| Formula | Case | Functional | Remark | EB(O 1s) (adsorbate-free surface E_vac = 0, calibrated to one experimental line) [eV] | Oxygen 1s core-electron binding energy shift (ΔCEBE) from the same level in the substrate [eV] |
|---|---|---|---|---|---|
| α-cristobalite SiO2(101) with 4.9 single silanols per nm² | surface O atom (bonded to Si, and to Ta of the adsorbate; 0.1 Å above the adsorbate-free surface's top heavy atom) beside the adsorbed product of the step O-Ta(NMe2)4* + NH3 → O-Ta(NH2)(NMe2)3* + HNMe2 (earlier: Ta(NMe2)5 binds at O-H and loses NMe2 as HNMe2), coverage 0.61 per nm² | PBEsol ΔSCF on r²SCAN+rVV10 geometries | its lab check passed, but had no case like this; the product may have lower forms | 536.46 | -1.48 |
| HfO2(001) (monoclinic, fluorinated, bridging F: 7.6 nm⁻²) | surface O atom (bonded to 2 Hf, and to Hf of the adsorbate; 0.2 Å below the adsorbate-free surface's top heavy atom) beside intact adsorbed Hf(NMe2)4, coverage 0.95 per nm² | PBEsol ΔSCF on r²SCAN+rVV10 geometries | its lab check passed, but had no case like this; one of several forms of this termination; the surface is metastable, as it has a lower form | 536.26 | -0.26 |
| hydroxyl-covered (0001) face of alpha-Al2O3 bearing 15.3 bridged OH groups per square nanometre | surface O atom (bonded to 2 Al, and to Al of the adsorbate; level with the adsorbate-free surface's top heavy atom; one of 2 alike) beside the adsorbed product of the step O-H* + O-AlBr2* → (O)2AlBr* + HBr (earlier: AlBr3 monomer binds at O-H and loses Br as HBr), coverage 0.73 per nm² | HSE06 ΔSCF on r²SCAN+rVV10 geometries | its lab check passed, but had no case like this; the product may have lower forms | 534.04 | -0.12 |
| chlorinated rutile TiO2(110), with 2.6 terminal Cl and 2.6 bridging Cl per nm² | O atom (bonded to H and C, and to Ti of the surface; donating an H bond to Cl) of intact adsorbed MeOH, coverage 0.87 per nm² | PBEsol ΔSCF on r²SCAN+rVV10 geometries | its lab check passed, but had no case like this | 539.25 | 2.72 |